DFT results

[r²SCAN+SOC] PtAuAg₂ in P4mm: density of states within about 0.2 eV of the Fermi level = 0.407 states/eV per atom, mean Fermi velocity = 7.910 10⁵ m/s
[HISS] 3R-TaSe2 in R3m, at 4 GPa: density of states within about 0.2 eV of the Fermi level = 0.596 states/eV per atom, mean Fermi velocity = 3.573 10⁵ m/s
[optB88-vdW] Ti2Pb in Cmcm: density of states within about 0.2 eV of the Fermi level = 1.242 states/eV per atom
[HSE06] Zr3Mo in Cmmm: density of states within about 0.2 eV of the Fermi level = 0.943 states/eV per atom
[HSE06] TaAlSi in P3₂12: density of states within about 0.2 eV of the Fermi level = 0.328 states/eV per atom
[PBEsol] HfV₅W₂ in I4/mmm: density of states within about 0.2 eV of the Fermi level = 1.502 states/eV per atom, shear modulus (Hill average) = 55.04 GPa, Young's modulus (Hill average) = 151.8 GPa, elastic constant C11 = 310.4 GPa, elastic constant C12 = 155.5 GPa, elastic constant C13 = 158.8 GPa
[LDA] Ta₂Ni₂Sn in Cmmm: density of states within about 0.2 eV of the Fermi level = 0.606 states/eV per atom
[LDA (VWN)] VAu in P4/nmm, 4 GPa: density of states within about 0.2 eV of the Fermi level = 1.362 states/eV per atom, mean Fermi velocity = 2.063 10⁵ m/s, spin polarisation near the Fermi level = 4.61 %, largest spin moment on one atom = 0.215 μB
[HSE06] ZrNiCuAl in F4̄3m, (001)-plane biaxial strain: -0.75%: density of states within about 0.2 eV of the Fermi level = 0.280 states/eV per atom, mean Fermi velocity = 5.082 10⁵ m/s, energy relative to the unstrained cell = 0.991 meV/atom, mean in-plane stress, positive in tension = -1.438 GPa
[optB88-vdW] MgTi5 in P-6m2, at 15 GPa: density of states within about 0.2 eV of the Fermi level = 0.967 states/eV per atom
[r²SCAN] MnAgZnIn in P4mm (remark: doubtful): density of states within about 0.2 eV of the Fermi level = 0.381 states/eV per atom
[HISS] ordered W₀.₅Mo₀.₅Ru in Pmmm: density of states within about 0.2 eV of the Fermi level = 0.737 states/eV per atom, mean Fermi velocity = 6.474 10⁵ m/s
[HSE06] MoZn₇ in Fm3̄m: density of states within about 0.2 eV of the Fermi level = 0.248 states/eV per atom
[r²SCAN] AuCu in P6̄m2: density of states within about 0.2 eV of the Fermi level = 0.284 states/eV per atom, mean Fermi velocity = 11.82 10⁵ m/s
[r²SCAN] MoPt₃ in I4/mmm: density of states within about 0.2 eV of the Fermi level = 0.723 states/eV per atom, mean Fermi velocity = 4.545 10⁵ m/s
[SCAN+rVV10] CrC in Cmcm, on the lattice of CrB: density of states within about 0.2 eV of the Fermi level = 0.695 states/eV per atom, mean Fermi velocity = 3.257 10⁵ m/s